First-principles data

According to PBEsol, intermetallic YAuZnAl₂ in I4mm (cell parameters taken from YCuZnAl₂) has a resistivity at 300 K of 13 μΩ cm. According to r2SCAN, MoN (molybdenum mononitride) in P6₃/mmc (under 6 GPa pressure) has a resistivity at 300 K of 16 μΩ cm.